Calculated properties

Sc3Ru2 in P4/mmm, #123
functional: DFT-r2SCAN
heat of formation: -0.48 eV/atom

pyrite-type CdS2
functional: r2SCAN with spin–orbit coupling
r2SCAN band gap with spin-orbit coupling: 1.59 eV

VW4Mo3 in Immm, #71
functional: DFT-r2SCAN
ρλ along the worst axis: 10.2 ×10⁻¹⁶ Ω m²

C13H11N7O3 in P2/c, #13
functional: r2SCAN+rVV10
average atomic basin volume of carbon from Bader analysis: 8.7 Å^3
average atomic basin volume of hydrogen from Bader analysis: 5.5 Å^3
average atomic basin volume of oxygen from Bader analysis: 19.0 Å^3
average atomic basin volume of nitrogen from Bader analysis: 14.0 Å^3

Pd5PtAl2 in Pbam, #55
functional: DFT-r2SCAN
average atomic basin volume of palladium from Bader analysis: 16.6 Å^3
average atomic basin volume of platinum from Bader analysis: 19.9 Å^3
average atomic basin volume of aluminum from Bader analysis: 6.8 Å^3

Sc2Co2Ge in C2/c, #15
functional: DFT-r2SCAN
log-log slope of magnetic moment versus volume: 2.90
bulk modulus of elasticity: 114 GPa

Sr2Rh4PtB4 in Fmmm
functional: DFT-r2SCAN
nearest-neighbour Rh–B distance: 2.12 Å
nearest-neighbour Pt–B distance: 2.22 Å
nearest-neighbour Sr–B distance: 3.06 Å

Y3Rh9Sn3Ge2 in P-62m
functional: DFT-r2SCAN
number of 5p electrons per tin atom in filled states: 2.6
normalized first moment of the occupied Sn 5p projected density of states about EF: -3.75 eV
number of 4s electrons per germanium atom in filled states: 1.3
normalized first moment of the occupied Ge 4s projected density of states about EF: -10.13 eV
number of 4p electrons per germanium atom in filled states: 2.7
normalized first moment of the occupied Ge 4p projected density of states about EF: -4.38 eV

GeSb2Se4 in R3m, #160
functional: r2SCAN+rVV10
heat of formation: -0.23 eV/atom

Ra2CuO2Cl in R-3m, #166
functional: DFT-HSE06
calculated bandgap energy: 3.55 eV

Sc2ZrPd3 in P4/mmm, #123
functional: DFT-r2SCAN
average partial charge on scandium by Bader partitioning: 1.59 e
average partial charge on zirconium by Bader partitioning: 1.45 e
average partial charge on palladium by Bader partitioning: -1.55 e

Nb2NiSe2S4 in C2/m, #12
functional: r2SCAN+rVV10
46 component of the elastic stiffness tensor in Voigt notation: -3.1 GPa

Ti4AuZnC2 in P-6m2, #187
functional: DFT-r2SCAN
remark: metallic, and in good metals electrons carry most of the heat
electronic thermal conductivity from the Wiedemann–Franz law at 300 K: 14 W/(m·K)
bulk/shear modulus ratio: 1.86
P-wave velocity VP: 5.96 km/s
transverse speed of sound: 3.33 km/s
mean acoustic wave velocity: 3.71 km/s
characteristic Debye temperature Θ: 461 K
minimum lattice thermal conductivity: 1.2 W/(m·K)

La2Ni2Ga in C2/c
functional: DFT-r2SCAN
average partial charge on lanthanum by Bader partitioning: 1.18 e
average partial charge on nickel by Bader partitioning: -0.84 e
average partial charge on gallium by Bader partitioning: -0.69 e

ZrVF6 in Fm-3m, #225
functional: r2SCAN+U
magnitude of the V quadrupole coupling constant: 0.021 MHz
V NQR frequency ν_NQR (highest line): 0.005 MHz
EFG tensor eigenvalue Vzz for F: 6.55 ×10²¹ V/m²
quadrupole asymmetry parameter for fluorine: 0.00

CoTi3Se6 in R-3
functional: DFT-r2SCAN
number of 3d electrons per cobalt atom in filled states: 7.7
normalized first moment of the occupied Co 3d projected density of states about EF: -2.11 eV
number of 3d electrons per titanium atom in filled states: 2.8
normalized first moment of the occupied Ti 3d projected density of states about EF: -3.05 eV
number of 4p electrons per selenium atom in filled states: 4.6
normalized first moment of the occupied Se 4p projected density of states about EF: -3.71 eV

Li7Ba2 in R-3m
functional: DFT-r2SCAN
number of 5p electrons per barium atom in filled states: 6.0
normalized first moment of the occupied Ba 5p projected density of states about EF: -14.67 eV

UFeGa in P-62m, #189
functional: DFT-r2SCAN
absorptive part of the interband relative permittivity at 3 eV: 15
absorptive part of the interband relative permittivity at 5 eV: 11

V6Au2CN in P4/mmm, #123
functional: DFT-r2SCAN
average atomic basin volume of vanadium from Bader analysis: 9.9 Å^3
average atomic basin volume of gold from Bader analysis: 23.8 Å^3
average atomic basin volume of carbon from Bader analysis: 11.1 Å^3
average atomic basin volume of nitrogen from Bader analysis: 10.0 Å^3

NaBiMgS3 in P21/m, #11
functional: r2SCAN shifted to the HSE06 gap
calculated optical absorption onset relative to Eg: 0.23 eV
threshold energy for direct absorption of 10 per micrometer: 3.13 eV
absorption coefficient at 589 nm from direct transitions: 0.00 per μm
photovoltaic efficiency limit of a 0.5 μm film from direct optical transitions: 10.1 %

Hf2FeCo2IrAl2 in P-4m2, #115
functional: DFT-r2SCAN
heat of formation: -0.61 eV/atom

KFeSeS in C2
functional: r2SCAN+rVV10
number of 3p electrons per sulfur atom in filled states: 4.9
centre of gravity of the occupied S 3p states with respect to the top of the valence band: -2.72 eV

La2FeN3 in C2/c, #15
functional: DFT-HSE06
calculated minimum vertical gap between the valence and conduction bands: 1.66 eV

UPdIn in P-62m, #189
functional: DFT-r2SCAN
11 component of the elastic stiffness tensor in Voigt notation: 124 GPa
12 component of the elastic stiffness tensor in Voigt notation: 54.2 GPa
13 component of the elastic stiffness tensor in Voigt notation: 90.4 GPa
33 component of the elastic stiffness tensor in Voigt notation: 131 GPa
44 component of the elastic stiffness tensor in Voigt notation: 51.9 GPa

La4IrAg3 in P4/mmm, #123
functional: DFT-r2SCAN
ρλ along the worst axis: 18.4 ×10⁻¹⁶ Ω m²

Ca2Cu2US5 in C2/m, #12
functional: DFT-r2SCAN
electron effective mass at 8° from the normal to the ab plane: 2.5 m_e
effective electron mass at 8° to the a direction: 4.6 m_e
me*[010]: 5.1 m_e

La2PdAu in Amm2
functional: DFT-r2SCAN
average volume per atom: 26.8 Å³ per atom

Ba2MnIr3O12 in R-3m, #166, 193Ir Mössbauer spectrum
functional: DFT-r2SCAN
Ir Mössbauer isomer shift with respect to iridium metal: 0.28 mm/s

Zr2Cu4Zn5 in Fmmm, #69
functional: DFT-r2SCAN
reflectivity at 450 nm: 52 %
reflectivity at 550 nm: 62 %
reflectivity at 633 nm: 64 %
reflectivity at 650 nm: 64 %

BaCoV2O8 in P-3, #147
functional: r2SCAN+U
heat of formation: -2.21 eV/atom

BiSnTe2 in Cmcm, #63
functional: r2SCAN+rVV10
unscreened plasma energy of the conduction electrons: 4.88 eV
minimum Drude plasma frequency over polarization directions: 4.71 eV
lowest plasmon excitation energy: 15.45 eV
−ε′/ε″ (633 nm): 0.21
solar energy absorption of an opaque layer: 31 %
visible light transmission (VLT) through a 10 nm film: 13 %

orthorhombic SrGe2
functional: DFT-r2SCAN
average atomic basin volume of strontium from Bader analysis: 20.6 Å^3
average atomic basin volume of germanium from Bader analysis: 30.4 Å^3